Computed values

WMoO6 (P4/mmm) was studied in r²SCAN (remark: doubtful: it includes the strain energy of another functional's geometry), where its heat of formation equals -2.14 eV atom⁻¹.

tungsten carbide (WC) (P6_3mc) was studied in r²SCAN, where its heat of formation equals 0.41 eV atom⁻¹. As measured, WC (hexagonal, P-6m2) has a formation enthalpy of -9.1 kcal/mol, or -0.197 eV/atom.

Within SCAN, Ir2NiCu (I4/mmm) is found to have a heat of formation of 0.15 eV atom⁻¹.

Within rev-vdW-DF2, NbMoSe2Te2 (P-6m2) is found to have a heat of formation of -0.57 eV atom⁻¹.

Within GGA-PBE, Ba2Co5Si4 (Cmce) is found to have a heat of formation of -0.37 eV atom⁻¹.

Within PW91, TiAl3O6 (R3) (remark: doubtful: it includes the strain energy of another functional's geometry) is found to have a heat of formation of -2.92 eV atom⁻¹.

Within PBEsol+D3(BJ), AgInCuSn (Pm) (remark: doubtful: it includes the strain energy of another functional's geometry) is found to have a heat of formation of 0.09 eV atom⁻¹.

Ag2Si2O5 (P2) was studied in SevenNet-0+D3(BJ) (machine-learned potential), where its heat of formation equals -1.85 eV atom⁻¹.

Within GGA-PBEsol, AuInZr2O6 (Pmm2) is found to have a heat of formation of -2.19 eV atom⁻¹.

Within GGA-PBE, MgCdZn2Se4 (Amm2) (remark: doubtful: it includes the strain energy of another functional's geometry) is found to have a heat of formation of -0.73 eV atom⁻¹.

LaBi2FeO6 (R3) was studied in GGA-PBEsol, where its heat of formation equals -1.75 eV atom⁻¹.

LiV6O15 (Cm) was studied in PBE+U, where its heat of formation equals -2.33 eV atom⁻¹.

InAlSe3 (P63/mmc) was studied in GGA-PBEsol, where its heat of formation equals -0.55 eV atom⁻¹.

Within optB88-vdW, Ta2VC3 (I4/mmm) (remark: doubtful: it includes the strain energy of another functional's geometry) is found to have a heat of formation of -0.62 eV atom⁻¹.

Within PET-OMat-S (machine-learned potential), ZrCoH2 (Cmmm) is found to have a heat of formation of -0.31 eV atom⁻¹.

Within MACE-MPA-0+D3(BJ) (machine-learned potential), AlGa3O6 (Cm) is found to have a heat of formation of -2.38 eV atom⁻¹.

NaLiSe2 (P-3m1) was studied in PET-OMAD-S+D3(BJ) (machine-learned potential), where its heat of formation equals -0.84 eV atom⁻¹.

SnGe8Si (Cm) was studied in GGA-PBE (remark: doubtful: it includes the strain energy of another functional's geometry), where its heat of formation equals 0.04 eV atom⁻¹.

Fe5Co4Pt (P4/mmm) was studied in GGA-PBEsol, where its heat of formation equals -0.04 eV atom⁻¹.

Within PBE+D3, Sb2Se (P4/nmm) is found to have a heat of formation of 0.14 eV atom⁻¹.

Within r²SCAN, RhCoPt2 (C2/m) (remark: doubtful: it includes the strain energy of another functional's geometry) is found to have a heat of formation of -0.04 eV atom⁻¹.

Within r2SCAN+rVV10, Ti4C2Ge (R3m) (remark: doubtful: it includes the strain energy of another functional's geometry) is found to have a heat of formation of -0.37 eV atom⁻¹.

Within GGA-PBEsol, Mo5RuAl2 (P-4m2) is found to have a heat of formation of -0.22 eV atom⁻¹.

MnNiF4 (Cmmm) was studied in GGA-PBEsol, where its heat of formation equals -1.98 eV atom⁻¹.